Crystal; Symmetry; Theory; Result
tetragonal InZnPt2Mg2; P-4m2; HSE06; B_0 86 GPa
orthorhombic SnZr; Cmcm; HISS; cell volume per atom 23 Å³ per atom